First-principles data

PET-OMAD-S (machine-learned potential) gives ordered Al0.25In0.75P0.25As0.75 [No. 6] a transverse speed of sound in a polycrystal of 2.373 km/s and an elastic Debye temperature of 266.0 K. MACE-MPA-0 (machine-learned potential) gives ScAlNb2O8 [No. 21] a transverse speed of sound in a polycrystal of 3.331 km/s and an elastic Debye temperature of 476.5 K. DFT-PBEsol gives Cd4Zn2TeS5 [No. 5] a transverse speed of sound in a polycrystal of 2.046 km/s and an elastic Debye temperature of 237.0 K. DFT-PBE gives ordered GaAl0.5In0.5O3 [No. 146] a transverse speed of sound in a polycrystal of 3.779 km/s and an elastic Debye temperature of 575.2 K. DFT-PBEsol predicts that ordered ZnSe0.6Te0.4 [No. 44] has a transverse speed of sound in a polycrystal of 2.194 km/s and an elastic Debye temperature of 251.2 K. PET-OMat-S (machine-learned potential) gives ordered Li9Si3.5Ge0.5 [No. 156] a transverse speed of sound in a polycrystal of 4.153 km/s and an elastic Debye temperature of 553.8 K. MACE-MPA-0 (machine-learned potential) gives ordered YSc2Al0.5In0.5N4 [No. 2] a transverse speed of sound in a polycrystal of 4.740 km/s and an elastic Debye temperature of 679.7 K. MACE-MPA-0 (machine-learned potential) gives Na2Li4MnCl8 [No. 139] a transverse speed of sound in a polycrystal of 2.442 km/s and an elastic Debye temperature of 294.9 K. DFT-PBEsol predicts that ordered Ge0.5Sn1.5SiN4 [No. 6] has a transverse speed of sound in a polycrystal of 3.157 km/s and an elastic Debye temperature of 441.5 K. PET-OMAD-S (machine-learned potential) predicts that HgZnSnSe3S [No. 1] has a transverse speed of sound in a polycrystal of 1.698 km/s and an elastic Debye temperature of 189.5 K. GFN1-xTB (tight binding) predicts that Al6SbAs4P [Cm] has a transverse speed of sound in a polycrystal of 2.685 km/s and an elastic Debye temperature of 319.2 K. DFT-PBEsol gives AlGaI6O18 [P3] a transverse speed of sound in a polycrystal of 2.039 km/s and an elastic Debye temperature of 280.4 K. DFT-PBE predicts that ordered Ba0.25Ca0.75FCl [No. 107] has a transverse speed of sound in a polycrystal of 2.083 km/s and an elastic Debye temperature of 258.5 K. PBE+D4 predicts that ordered CdSe0.5S0.5 [No. 115] has a transverse speed of sound in a polycrystal of 1.695 km/s and an elastic Debye temperature of 189.2 K. PET-OMAD-S (machine-learned potential) gives ordered Si0.625Ge0.375 [No. 215] a transverse speed of sound in a polycrystal of 3.645 km/s and an elastic Debye temperature of 437.5 K. DFT-PBE predicts that ordered InSb0.25P0.75 [No. 215] (remark: doubtful) has a transverse speed of sound in a polycrystal of 2.018 km/s and an elastic Debye temperature of 219.8 K. DFT-PBEsol predicts that Si4GeC3 [No. 215] has a transverse speed of sound in a polycrystal of 5.444 km/s and an elastic Debye temperature of 767.7 K. EAM (force field) gives CoNiCuPd [Pmm2] a transverse speed of sound in a polycrystal of 2.214 km/s and an elastic Debye temperature of 320.7 K. MACE-MPA-0 (machine-learned potential) predicts that ordered Zr0.25Hf0.25Ti0.5N [No. 12] has a transverse speed of sound in a polycrystal of 4.048 km/s and an elastic Debye temperature of 607.2 K. PET-OMAD-S (machine-learned potential) predicts that ZrScBC2 [No. 63] has a transverse speed of sound in a polycrystal of 4.202 km/s and an elastic Debye temperature of 616.8 K. SevenNet-0+D3(BJ) (machine-learned potential) predicts that ordered Sn0.25Ge0.25Si0.5O2 [No. 1] has a transverse speed of sound in a polycrystal of 2.539 km/s and an elastic Debye temperature of 335.9 K. GFN1-xTB (tight binding) gives ordered Sn0.375Si0.125Ge0.5 [No. 215] a transverse speed of sound in a polycrystal of 2.128 km/s and an elastic Debye temperature of 238.2 K. DFT-PBEsol predicts that Cd3HgSTe2Se [Cm] has a transverse speed of sound in a polycrystal of 1.502 km/s and an elastic Debye temperature of 161.8 K. SevenNet-0 (machine-learned potential) gives ordered Na0.5Li0.5AlO2 [No. 20] a transverse speed of sound in a polycrystal of 4.019 km/s and an elastic Debye temperature of 583.1 K.